Formula	Space group	lab value	Theory	Formation energy [eV/atom]
MnAg2Ga	P4/mmm	-	DFT-PBEsol	0.07
hexagonal Ni3Sb	P6_3/mmc, #194	Ni3Sb (δ, Pmmn): formation enthalpy -75.3 kJ/mol	r2SCAN+rVV10	-0.10
tetragonal Zn3WN4	I-42m, #121	-	MACE-MPA-0 (machine-learned potential)	-0.28
CoAl2Si2	C2/m	-	DFT-r2SCAN	-0.22